transition-state theory on HSE06-D3(BJ)//r2SCAN+rVV10 gives the reaction O-H* + MoCp2H2 → O-MoH(C5H5)2* + H2 (MoCp2H2 = bis(cyclopentadienyl)dihydridomolybdenum) at a full inhibitor layer of (dimethylamino)trimethylsilane (bound by SiMe3(NMe2) + H* → SiC3H9* + C2H7N; 2.8 per nm²), less one molecule per cell, on amorphous SiO2 with 4.1 OH per nm² (1.45 nm² cell, gas at 10 Pa) (remark: not checked against measurements; a spectator ligand has slipped on or left its metal; one patch of a glass that a learned potential made; the slab has a lower form; with estimated vibrations) a log10 of the net rate per site in s⁻¹ at 150 °C, ignoring competing reactions of -23.2, a log10 of the net rate per site in s⁻¹ at 250 °C, ignoring competing reactions of -18.8 and a log10 of the net rate per site in s⁻¹ at 350 °C, ignoring competing reactions of -15.9.